DFT results

Task: estimate the ωB97X-D3(BJ) result for the gas-phase reaction Hf(CH3O)(MeCp)2(CH3) + cyclo[OSiH2OSiH2OSiH2] → Hf(OSiH2OSiH2OSiH2CH3)(CH3O)(MeCp)2 (second reactant: a molecular model of a siloxane ring of three Si; surface modeled: silica).
Answer: separation in the product of the hafnium and carbon atoms whose bond was cleaved 6.39 Å, Hf–C Mayer bond order in the product (broken bond) 0.00, Hf–O internuclear separation for the product's new bond 2.01 Å, Hf-O Mayer BO (bond formed, product) 0.84, Si–C internuclear separation for the product's new bond 1.86 Å and Si-C Mayer BO (bond formed, product) 1.14

Q: What does ωB97X-D3(BJ) give for the gas-phase ligand exchange Hf(CH3)3F + Al(CH3)3 → Hf(CH3)4 + Al(CH3)2F?
A: The distance between the newly bonded Hf and C atoms in the first product is 2.22 Å, the Hf–C Mayer bond order in the first product (new bond) is 1.01, the Hf Hirshfeld charge (first product) is 0.80 e, the interatomic distance R(Al-F) of the newly created bond in the second product is 1.67 Å, the Al-F Mayer BO (bond formed, product 2) is 1.06 and the Hirshfeld charge on Al in the second product is 0.65 e.